crystal  symmetry  theory  remark  result
RbCs2TeH  P4/mmm  LMBJ  -  hole conductivity effective mass (directional harmonic mean) 0.919 m0
Al4InNPAs3  Cm  DFT (r2SCAN)  -  hole conductivity effective mass (directional harmonic mean) 0.392 m0
CsTaOBrCl3  P1  TPSS  doubtful  hole conductivity effective mass (directional harmonic mean) 2.088 m0
Li2LaLuTe4  P2/m  DFT-PBEsol  -  hole conductivity effective mass (directional harmonic mean) 0.522 m0; polycrystalline shear modulus in the Voigt-Reuss-Hill approximation 19.78 GPa; Hill-averaged Young's modulus 49.93 GPa; Hill-averaged Poisson ratio 0.262; polycrystalline longitudinal elastic wave velocity v_l 3.168 km s⁻¹
Na3ClF2  P-3m1  SOGGA11  -  hole conductivity effective mass (directional harmonic mean) 1.907 m0; polycrystalline shear modulus in the Voigt-Reuss-Hill approximation 15.59 GPa; Hill-averaged Young's modulus 39.30 GPa; C11 47.86 GPa; C12 18.12 GPa
MgHgS2  Pmc21  TASK  -  hole conductivity effective mass (directional harmonic mean) 0.765 m0
BaSrSi8O18  P312  DFT-PBEsol  -  hole conductivity effective mass (directional harmonic mean) 2.042 m0; polycrystalline shear modulus in the Voigt-Reuss-Hill approximation 73.42 GPa; Hill-averaged Young's modulus 187.3 GPa; highest zone-center phonon frequency of the computed cell 1145 cm^-1; energy of mixing ΔE_mix (reference states: BaSi4O9 and SrSi4O9, both in space group P-6c2) 1.430 meV per atom; Hill-averaged Poisson ratio 0.275
MgCdZn2S4  R3m  mBJ  -  hole conductivity effective mass (directional harmonic mean) 0.783 m0
KGaSiSeS3  P1  DFT (r2SCAN)  doubtful  hole conductivity effective mass (directional harmonic mean) 2.253 m0
CaGa2SiP4  I-42m  DFT-PBEsol  -  hole conductivity effective mass (directional harmonic mean) 0.442 m0; polycrystalline shear modulus in the Voigt-Reuss-Hill approximation 18.70 GPa; Hill-averaged Young's modulus 51.35 GPa; C11 110.8 GPa; C12 60.22 GPa; C13 60.80 GPa
CsRbSn2O3  C2  DFT (r2SCAN)  -  hole conductivity effective mass (directional harmonic mean) 0.344 m0
Mg2CdZn2Te5  I-4m2  OFR2  -  hole conductivity effective mass (directional harmonic mean) 0.335 m0
Al3As2Sb  P3m1  mTASK  -  hole conductivity effective mass (directional harmonic mean) 0.283 m0
InAl3P2Sb2  Cmm2  TASK  -  hole conductivity effective mass (directional harmonic mean) 0.281 m0
Ag3NbSe4  P-43m  optB88-vdW  -  hole conductivity effective mass (directional harmonic mean) 0.671 m0
YClIBr  C2  rVV10  -  hole conductivity effective mass (directional harmonic mean) 1.218 m0; polycrystalline shear modulus in the Voigt-Reuss-Hill approximation 4.96 GPa; Hill-averaged Young's modulus 12.99 GPa; highest zone-center phonon frequency of the computed cell 250.2 cm^-1; energy of mixing ΔE_mix (reference states: YClBr2 and YClI2, both in space group C2/m) 3.129 meV per atom; Hill-averaged Poisson ratio 0.310
MgY2O4  Cmce  DFT-PBEsol  doubtful  hole conductivity effective mass (directional harmonic mean) 1.750 m0
Ag2GeSiSe4  Fmm2  rMS-RPBEl  -  hole conductivity effective mass (directional harmonic mean) 0.584 m0
AcLaTl2Se2S2  P2/m  LAK  -  hole conductivity effective mass (directional harmonic mean) 0.403 m0
KB2NbO6  R-3  DFT-PBEsol  doubtful  hole conductivity effective mass (directional harmonic mean) 3.897 m0
Mg2S3O  P21  DFT (r2SCAN)  -  hole conductivity effective mass (directional harmonic mean) 1.073 m0; highest zone-center phonon frequency of the computed cell 630.6 cm^-1; energy of mixing ΔE_mix (reference states: MgO2 and MgS2, both in space group Pa-3) 49.93 meV per atom
Mg2Be4S3Se3  P3m1  DFT-PBEsol  -  hole conductivity effective mass (directional harmonic mean) 0.537 m0; polycrystalline shear modulus in the Voigt-Reuss-Hill approximation 31.38 GPa; Hill-averaged Young's modulus 82.07 GPa; C11 119.2 GPa; C12 45.87 GPa
BaCaHgSb2  Cmc21  r2SCAN+SOC  doubtful: the gap is so narrow that the bands may be inverted  hole conductivity effective mass (directional harmonic mean) 0.140 m0
Sc2Se3  Pnma  rVV10  doubtful: the gap is so narrow that the bands may be inverted  hole conductivity effective mass (directional harmonic mean) 0.554 m0
Cs4Rb2OTe2  C2/m  DFT (r2SCAN)  doubtful  hole conductivity effective mass (directional harmonic mean) 4.032 m0
KZnSH  R-3m  MS0  -  hole conductivity effective mass (directional harmonic mean) 0.903 m0
BaSrHfS4  P21/m  DFT-PBEsol  -  hole conductivity effective mass (directional harmonic mean) 1.255 m0
LiLuS2  I41/amd  DFT (LDA)  -  hole conductivity effective mass (directional harmonic mean) 0.487 m0
In2SSe2  I41md  DFT (r2SCAN)  -  hole conductivity effective mass (directional harmonic mean) 0.523 m0
Sn2PtSSe5  P3m1  r2SCAN+rVV10+SOC  -  hole conductivity effective mass (directional harmonic mean) 1.182 m0
Cd4MgHgSe5Te  Cm  r2SCAN+D3(BJ)  -  hole conductivity effective mass (directional harmonic mean) 0.264 m0
CdSnGe2O6  R3  DFT (r2SCAN)  -  hole conductivity effective mass (directional harmonic mean) 1.175 m0